Crystal & Space group & Case & Functional & Remark & Highest zone-center phonon frequency [cm⁻¹] \\
\hline
Y$_{2}$ScRh$_{3}$Ni$_{3}$In$_{3}$ & Imm2, orthorhombic & +1% biaxial strain in the (010) plane & DFT (r2SCAN) & without LO-TO splitting & 230 \\
CdZn3Se4 & R3m & -2.4% biaxial strain in the (11-20) plane & DFT (r2SCAN) & without LO-TO splitting & 245 \\